Simulation summary

Compound; Space group; Case; Method; Remark; Result
MoS4Ta; P-6m2; (0001) in-plane biaxial strain of +3%, no out-of-plane cell relaxation; PW91; -; density of states N(E) averaged over approximately EF ± 0.2 eV 0.407 states/eV per atom
NbS4W; -; ultrathin sheet, +3.6% equibiaxial in-plane strain; PBE; -; "density of states N(E) averaged over approximately EF ± 0.2 eV 0.403 states/eV per atom; ΔE vs. the undeformed cell 35.36 meV/atom; mean in-plane 2D stress (positive = tensile) 4.917 N/m"
InIr4Zr; F-43m; -; LDA; -; density of states N(E) averaged over approximately EF ± 0.2 eV 0.776 states/eV per atom
O6Pb2SbV; Amm2; under uniaxial strain of +1% in the [010] direction; PBEsol; -; "density of states N(E) averaged over approximately EF ± 0.2 eV 0.318 states/eV per atom; spin polarization near the Fermi level 84.52 %; largest local spin magnetic moment μ_spin 1.354 μB; ΔE vs. the undeformed cell 0.683 meV/atom; uniaxial tensile stress (negative in compression) 1.851 GPa"
MoS4Zr; Cmmm; P = 2 GPa; r2SCAN; -; density of states N(E) averaged over approximately EF ± 0.2 eV 0.737 states/eV per atom
Ta3Zr2C5; I4/mmm; -; LAK; -; density of states N(E) averaged over approximately EF ± 0.2 eV 0.269 states/eV per atom
Ti3Hf2C2N3; I4/mmm; +2.4% biaxial strain in the (001) plane; optB86b-vdW; -; "density of states N(E) averaged over approximately EF ± 0.2 eV 0.373 states/eV per atom; ΔE vs. the undeformed cell 20.80 meV/atom; mean in-plane stress (negative in compression) 12.63 GPa"
PtSi; F-43m; -; PBEsol; -; "density of states N(E) averaged over approximately EF ± 0.2 eV 0.403 states/eV per atom; Fermi-surface average of vF 9.583 10⁵ m/s; energy per atom referenced to the Pnma structure 374.8 meV/atom"
Hf3Ge2; P4/mbm; -3% biaxial strain in the (110) plane, other dimensions held; PBE; -; density of states N(E) averaged over approximately EF ± 0.2 eV 0.658 states/eV per atom
AuZr2; I4/mmm; -; LDA; -; "density of states N(E) averaged over approximately EF ± 0.2 eV 0.539 states/eV per atom; Fermi-surface average of vF 4.365 10⁵ m/s"
B2NSb; Cm; -; PBEsol; -; "density of states N(E) averaged over approximately EF ± 0.2 eV 0.267 states/eV per atom; Fermi-surface average of vF 6.747 10⁵ m/s"
AgW; R-3m; -; PBEsol+SOC; -; "density of states N(E) averaged over approximately EF ± 0.2 eV 0.596 states/eV per atom; Fermi-surface average of vF 5.756 10⁵ m/s"
CuSc2Si4Zn; P-4m2; -; PBE; -; density of states N(E) averaged over approximately EF ± 0.2 eV 0.441 states/eV per atom
YNiC2; Amm2; -; LDA; -; "density of states N(E) averaged over approximately EF ± 0.2 eV 0.314 states/eV per atom; Fermi-surface average of vF 3.558 10⁵ m/s"
C2MoSi; P3m1; biaxial ε∥ = +0.75%, (0001) plane; r2SCAN; -; "density of states N(E) averaged over approximately EF ± 0.2 eV 0.433 states/eV per atom; ΔE vs. the undeformed cell 1.607 meV/atom; mean in-plane stress (negative in compression) 3.043 GPa"
MnSbTe3; C2/m; -; rev-vdW-DF2; doubtful; density of states N(E) averaged over approximately EF ± 0.2 eV 0.379 states/eV per atom
GdGe2V2; I4/mmm; -; PBE; -; "density of states N(E) averaged over approximately EF ± 0.2 eV 0.421 states/eV per atom; spin polarization near the Fermi level 7.85 %; largest local spin magnetic moment μ_spin 6.826 μB"
hcp Ta; -; -; PBEsol; -; "density of states N(E) averaged over approximately EF ± 0.2 eV 1.229 states/eV per atom; Fermi-surface average of vF 5.185 10⁵ m/s"
Ag2CuSn; Pmm2; biaxial ε∥ = -2%, (001) plane; PBE; doubtful: the k-mesh, or the interpolation on it, may be too coarse; density of states N(E) averaged over approximately EF ± 0.2 eV 0.301 states/eV per atom
Al3Cu2; P-3m1; -; r2SCAN; -; density of states N(E) averaged over approximately EF ± 0.2 eV 0.207 states/eV per atom
Mn2STe; R-3m; under uniaxial strain of -1.2% in the [0001] direction; PBEsol; doubtful; density of states N(E) averaged over approximately EF ± 0.2 eV 0.245 states/eV per atom
PdNiAu2Sn4; P-3m1; +1.2% biaxial strain in the (0001) plane; PBEsol; -; "density of states N(E) averaged over approximately EF ± 0.2 eV 0.441 states/eV per atom; ΔE vs. the undeformed cell 2.495 meV/atom; mean in-plane stress (negative in compression) 1.675 GPa"
C3Ta2Zr; P-3m1; under uniaxial strain of +2.4% in the [0001] direction; PBEsol; -; "density of states N(E) averaged over approximately EF ± 0.2 eV 0.293 states/eV per atom; ΔE vs. the undeformed cell 9.054 meV/atom; uniaxial tensile stress (negative in compression) 10.61 GPa"
Cr3Pb; Pm-3n; -; PBEsol; doubtful; density of states N(E) averaged over approximately EF ± 0.2 eV 1.052 states/eV per atom
Ni5PdSn2; Pmm2; at the lattice parameters of PdAg5Sn2; rSCAN; -; "density of states N(E) averaged over approximately EF ± 0.2 eV 0.969 states/eV per atom; spin polarization near the Fermi level -46.70 %; largest local spin magnetic moment μ_spin 0.735 μB"
Bi2FeO6Sn; R3; -; PBEsol; -; "density of states N(E) averaged over approximately EF ± 0.2 eV 0.361 states/eV per atom; spin polarization near the Fermi level -100 %; largest local spin magnetic moment μ_spin 3.554 μB"
Ta2Nb2Si3Ge; Pm; -0.75% biaxial strain in the (001) plane; LDA; -; density of states N(E) averaged over approximately EF ± 0.2 eV 0.388 states/eV per atom
AgInBi; Imm2; -; PBE+D3(BJ); -; "density of states N(E) averaged over approximately EF ± 0.2 eV 0.437 states/eV per atom; Fermi-surface average of vF 9.114 10⁵ m/s"
Cr2NbSi6; C222; -; LDA; -; density of states N(E) averaged over approximately EF ± 0.2 eV 0.445 states/eV per atom
Al2O6PbSr; P4/mmm; -; PBE; -; density of states N(E) averaged over approximately EF ± 0.2 eV 0.685 states/eV per atom
C3Si2Ta3Ti2; R3m; -; PBEsol; -; density of states N(E) averaged over approximately EF ± 0.2 eV 0.574 states/eV per atom
HfN2V; P-6m2; biaxial ε∥ = -1.2%, (0001) plane; LDA; -; "density of states N(E) averaged over approximately EF ± 0.2 eV 0.375 states/eV per atom; Fermi-surface average of vF 3.514 10⁵ m/s; ΔE vs. the undeformed cell 5.580 meV/atom; mean in-plane stress (negative in compression) -8.052 GPa"